DFT (PBEsol) gives a CuInP2S6-type monolayer of CuGaP2Se6 in its polar form (the polar form is taken with its dipole pointing up, doped by two symmetric gates, carriers at 300 K, atoms held fixed) (remark: not checked against measurements; rough if the carriers fill a light pocket) a Fermi level minus the valence band maximum with 10×10¹³ holes per cm² of -109 meV, a Fermi level minus the valence band maximum with 3×10¹³ holes per cm² of -38 meV, a Fermi level minus the valence band maximum with 1×10¹³ holes per cm² of 3 meV, a Fermi level minus the conduction band minimum with 1×10¹³ electrons per cm² of 149 meV and a Fermi level minus the conduction band minimum with 3×10¹³ electrons per cm² of 352 meV.